{"formula": "Li₂Mg(100) surface", "sg": "Cmcm, no. 63", "case": "film thickness 4.9 Å", "xc": "r²SCAN", "workfunction [eV]": 2.69}
{"formula": "Mg2Sn", "sg": "P-62m", "xc": "DFT-LDA", "calculated E_gap [eV]": 0.00, "experimental value": "Mg2Sn (antifluorite, Fm-3m): band gap 0.21 eV (298 K)"}
{"formula": "WIrO₄", "sg": "P2₁/c, no. 14", "xc": "GGA-PBE", "lowest optical phonon frequency at Γ (imaginary shown as negative) [cm^-1]": -151.9}
{"formula": "K2NaCl3", "sg": "I4/mmm", "case": "(110) surface, 6.2 Å film", "xc": "GGA-PBE", "avg. NN distance rNN [angstrom]": 2.902, "slab thickness between the outermost nuclei [angstrom]": 3.193, "separation of the closest pair of atoms [angstrom]": 2.730}
{"formula": "PtNiGeSi(010) surface", "sg": "Pmc2₁, no. 26", "case": "film thickness 5.9 Å", "xc": "DFT-LDA", "calculated E_gap [eV]": 0.00}
{"formula": "CsNa₂BO₃(100) surface", "sg": "Pmmn, no. 59", "case": "film thickness 14.7 Å", "xc": "GGA-PBE", "ionization energy [eV]": 4.09}
{"formula": "Mg3Au", "case": "(0001) film, about 8 Å thick", "xc": "r²SCAN", "workfunction [eV]": 3.34}
{"formula": "lanarkite (Pb₂SO₅)", "case": "point defect In_Pb (5-fold site), doped with 12.5% indium", "xc": "mBJ", "total magnetization of the cell [Bohr magnetons]": 1, "maximum local spin moment [Bohr magnetons]": 0.572}
{"formula": "PbHg2SeTe2", "sg": "Cm", "xc": "PET-MAD-S 1.6 (machine-learned potential)", "cell volume per atom [Å^3/atom]": 34.0}
{"formula": "ZrTiSnSe₆", "case": "point defect V_Se× (next to 1 Sn and 2 Zr) in a sheet, supercell of 27 atoms", "xc": "GGA-PBEsol", "workfunction [eV]": 5.31}
{"formula": "hexagonal copper monosulfide", "case": "point defect V_S× (5-fold site), supercell of 36 atoms, under sulfur-rich conditions", "xc": "SevenNet-0 (machine-learned potential)", "formation enthalpy [eV]": 2.36}
{"formula": "CoNi₃Si₈", "sg": "Pmmm, no. 47", "case": "point defect V_Si× (next to 1 Co and 3 Ni), supercell of 24 atoms", "xc": "DFT-LDA", "D(E) averaged from about 0.4 eV below to about 0.4 eV above EF [states/eV per atom]": 0.256}
{"formula": "SiGe₃", "sg": "P4̄m2, no. 115", "xc": "Tersoff (force field)", "ω_max(Γ) of the simulation cell [cm^-1]": 434.2, "enthalpy of mixing ΔH_mix with respect to pure Fd3̄m germanium and Fd3̄m silicon [meV per atom]": 6.123}
{"formula": "NbVN₂", "sg": "Pmm2, no. 25", "case": "neutral vanadium-on-Nb antisite, supercell of 32 atoms", "xc": "r²SCAN", "D(E) averaged from about 0.4 eV below to about 0.4 eV above EF [states/eV per atom]": 0.152}
{"formula": "YB2C2", "sg": "P4/mbm", "case": "Ta substituting for Y, 1 in 8", "xc": "rev-vdW-DF2", "remark": "doubtful: it includes the strain energy of another functional's geometry", "energy of substitution [eV]": 3.52}
{"formula": "CaCl2", "case": "(001) film, about 10 Å thick, with Sr for the outermost Ca", "xc": "HSE06@PBE", "EA [eV]": 1.26}